Relaxed structures from a DFT study of the gas-phase abstraction Rh(acac)(cod) + CH3 → Rh(CH3C(O)CHC(CH2)O)(cod) + CH4; acac: acetylacetonate, cod: 1,5-cyclooctadiene

They can include metastable forms and fragments. Learned potentials proposed many of the starting structures.

The reactants' complex (14 C, 22 H, 2 O and 1 Rh atoms, doublet), relaxed in ωB97X-D3(BJ):
39
pbc="F F F"
Rh -0.641 0.355 0.119
C 2.105 -0.739 -3.237
H 2.119 -1.596 -3.923
H 3.071 -0.668 -2.713
H 1.981 0.188 -3.819
C 0.988 -0.818 -2.213
O 1.007 0.082 -1.333
C 0.047 -1.87 -2.338
H 0.2 -2.563 -3.167
C -1.056 -2.128 -1.506
C -1.927 -3.33 -1.803
H -2.95 -2.983 -2.014
H -1.56 -3.921 -2.653
H -1.977 -3.967 -0.907
O -1.422 -1.451 -0.495
C 0.441 2.095 0.685
H 0.593 2.644 -0.249
C -0.844 2.148 1.24
H -1.581 2.773 0.723
C -1.213 1.804 2.672
H -1.071 2.69 3.318
H -2.294 1.588 2.69
C -0.454 0.597 3.253
H 0.514 0.912 3.667
H -1.026 0.193 4.103
C -0.23 -0.515 2.244
H -0.949 -1.341 2.247
C 0.91 -0.672 1.505
H 1.046 -1.619 0.973
C 2.091 0.274 1.486
H 2.671 0.046 0.582
H 2.752 0.069 2.348
C 1.712 1.771 1.463
H 2.545 2.329 1.01
H 1.616 2.162 2.487
C -1.651 1.253 -1.397
H -2.723 1.282 -1.131
H -1.308 2.28 -1.608
H -1.53 0.645 -2.308
